DFT results

VSi2 in P6222, antisite disorder, long-range order parameter 0.76, where 1 is ordered and 0 random, begun with parallel moments | PBEsol | shortest distance from V to the nearest V: 2.42 Å | shortest distance from V to the nearest Si: 2.35 Å | shortest distance from Si to the nearest Si: 2.37 Å